compound; case; theory; remark; result
amorphous Ga-Zn oxide (Ga:Zn = 1:5); "O atom (bonded to 1 Ga and 3 Zn; 3.80 Å from the defect) at interstitial H (charge -1; as a hydroxyl; nearest metals Zn at 2.4 Å, Zn at 2.5 Å, Zn at 2.6 Å, Zn at 2.6 Å and Zn at 2.8 Å)"; r2SCAN; "such values missed their lab check; a learned potential made the glass; it may ionize in a larger cell; metals trap two of the electrons, and in HSE06 such forms are almost never as stable as charge +1; includes a lasting rearrangement of the glass"; "oxygen-17 quadrupolar coupling C_Q 3.14 MHz; electric-field-gradient (EFG) asymmetry η 0.65"
amorphous In-Ga-Zn-O (In:Ga:Zn = 1:3:6); O atom (bonded to 4 Zn at 1.91 to 1.98 Å), pristine, quenched model 8; r2SCAN with semicore states; "such values missed their lab check; a learned potential made the glass"; oxygen-17 quadrupolar coupling C_Q 1.32 MHz
amorphous In-Ga-Zn-O (In:Ga:Zn = 2:3:1); "O atom (bonded to 3 Ga; 3.91 Å from the defect) at an O vacancy holding one H (charge -1; as H on metal; the missing O was bonded to 1 In, 2 Ga and 1 Zn; nearest metals In at 1.6 Å, Ga at 2.0 Å, Ga at 2.1 Å, Zn at 2.7 Å and Ga at 3.5 Å)"; r2SCAN; "such values missed their lab check; a learned potential made the glass; it may ionize in a larger cell; metals trap two of the electrons, and in HSE06 such forms are almost never as stable as charge +1"; "oxygen-17 quadrupolar coupling C_Q 5.35 MHz; electric-field-gradient (EFG) asymmetry η 0.39"
amorphous In-Ga-Zn oxide (In:Ga:Zn = 4:1:1); O atom (bonded to 2 In, 1 Ga and 1 Zn at 1.86 to 2.54 Å), defect-free, quenched sample 7; r2SCAN with semicore states; "such values missed their lab check; a learned potential made the glass"; oxygen-17 quadrupolar coupling C_Q 3.04 MHz
amorphous In-Ga-Zn oxide (In:Ga:Zn = 1:4:1); O atom (bonded to 2 Ga and 1 Zn at 1.82 to 1.94 Å), defect-free, quenched sample 7; LAK on r2SCAN geometries; "such values missed their lab check; a learned potential made the glass"; oxygen-17 quadrupolar coupling C_Q 5.20 MHz
amorphous In2O3; "O atom (bonded to 3 In; 1.88 Å from the defect) at interstitial H (charge -1; as a hydroxyl; nearest metals In at 2.5 Å, In at 2.6 Å, In at 2.8 Å, In at 2.9 Å and In at 3.0 Å)"; LAK on r2SCAN geometries; "such values missed their lab check; a learned potential made the glass; it may ionize in a larger cell; metals trap two of the electrons, and in HSE06 such forms are almost never as stable as charge +1; includes a lasting rearrangement of the glass; the sign means little, as η is near 1"; oxygen-17 quadrupolar coupling C_Q 2.18 MHz
amorphous In-Ga-Zn-O (In:Ga:Zn = 2:1:1); "O atom (bonded to 1 In, 1 Ga and 1 Zn; 3.95 Å from the defect) at interstitial H (charge +1; as a hydroxyl; nearest metals Ga at 2.3 Å, In at 2.6 Å, In at 2.8 Å, Ga at 3.1 Å and In at 3.2 Å)"; HSE06 on r2SCAN geometries; "such values missed their lab check; a learned potential made the glass; includes a lasting rearrangement of the glass"; oxygen-17 quadrupolar coupling C_Q 6.07 MHz
amorphous In-Ga-Zn oxide (In:Ga:Zn = 2:1:3); "O atom (bonded to 1 In and 3 Zn; 3.29 Å from the defect) at interstitial H (charge -1; as H on metal; nearest metals Zn at 1.7 Å, In at 1.9 Å, Zn at 2.9 Å, Zn at 3.4 Å and Ga at 3.5 Å)"; LAK on r2SCAN geometries; "such values missed their lab check; a learned potential made the glass; usually not the lowest form at this charge; includes a lasting rearrangement of the glass"; oxygen-17 quadrupolar coupling C_Q 2.93 MHz
a-InZnO (In:Zn = 1:2); "O atom (bonded to 4 Zn; 2.78 Å from the defect) at interstitial H (charge -1; as H on metal; nearest metals Zn at 1.9 Å, In at 1.9 Å, Zn at 1.9 Å, Zn at 3.2 Å and Zn at 3.2 Å)"; HSE06 on r2SCAN geometries; "such values missed their lab check; a learned potential made the glass; usually not the lowest form at this charge; includes a lasting rearrangement of the glass"; oxygen-17 quadrupolar coupling C_Q 2.51 MHz
a-GaZnO (Ga:Zn = 1:2); "O atom (neighbours Zn at 1.90 Å (which has 4 O), Zn at 1.96 Å (4 O), Zn at 2.01 Å (3 O), Zn at 2.06 Å (5 O); 3.57 Å from the defect) at an O vacancy holding one H (charge -1; as H on metal; the missing O was bonded to 1 Ga and 3 Zn; nearest metals Zn at 1.8 Å, Zn at 1.9 Å, Zn at 1.9 Å, Ga at 2.3 Å and Zn at 3.2 Å)"; LAK on r2SCAN geometries; "such values missed their lab check; a learned potential made the glass; metals trap two of the electrons, and in HSE06 such forms are almost never as stable as charge +1"; "oxygen-17 quadrupolar coupling C_Q -1.60 MHz; electric-field-gradient (EFG) asymmetry η 0.66"
a-GaZnO (Ga:Zn = 5:1); "O atom (bonded to 3 Ga; 3.07 Å from the defect) at an O vacancy (charge 0; the missing O was bonded to 2 Ga and 1 Zn; nearest metals Ga at 1.6 Å, Ga at 1.7 Å, Zn at 2.6 Å, Ga at 3.0 Å and Ga at 3.3 Å)"; r2SCAN; "such values missed their lab check; a learned potential made the glass"; "oxygen-17 quadrupolar coupling C_Q 4.61 MHz; electric-field-gradient (EFG) asymmetry η 0.52"
a-InZnO (In:Zn = 2:1); "O atom (bonded to 2 In and 1 Zn; 3.10 Å from the defect) at interstitial H (charge -1; as a hydroxyl; nearest metals Zn at 2.4 Å, In at 2.8 Å, In at 2.9 Å, In at 3.0 Å and In at 3.1 Å)"; r2SCAN; "such values missed their lab check; a learned potential made the glass; metals trap two of the electrons, and in HSE06 such forms are almost never as stable as charge +1"; "oxygen-17 quadrupolar coupling C_Q 3.31 MHz; electric-field-gradient (EFG) asymmetry η 0.72"
amorphous In-Ga-Zn-O (In:Ga:Zn = 5:1:3); "O atom (bonded to 2 In and 1 Zn; 3.89 Å from the defect) at an O vacancy (charge +2; the missing O was bonded to 1 In, 1 Ga and 1 Zn; nearest metals Ga at 1.8 Å, Zn at 2.1 Å, In at 2.4 Å, Zn at 3.3 Å and In at 3.4 Å)"; HSE06 on r2SCAN geometries; "such values missed their lab check; a learned potential made the glass"; oxygen-17 quadrupolar coupling C_Q 3.65 MHz
a-InGaO (In:Ga = 1:1); O atom (bonded to 2 In and 1 Ga at 1.86 to 2.19 Å), pristine, quenched model 6; r2SCAN with semicore states; "such values missed their lab check; a learned potential made the glass"; oxygen-17 quadrupolar coupling C_Q 3.88 MHz
a-GaZnO (Ga:Zn = 1:1); O atom (bonded to 1 Ga and 2 Zn at 1.83 to 1.91 Å), pristine, quenched model 3; LAK on r2SCAN geometries; "such values missed their lab check; a learned potential made the glass"; oxygen-17 quadrupolar coupling C_Q 5.67 MHz
a-InGaO (In:Ga = 1:2); O atom (bonded to 1 In and 2 Ga at 1.89 to 2.09 Å), pristine, quenched model 5; LAK on r2SCAN geometries; "such values missed their lab check; a learned potential made the glass"; oxygen-17 quadrupolar coupling C_Q 4.26 MHz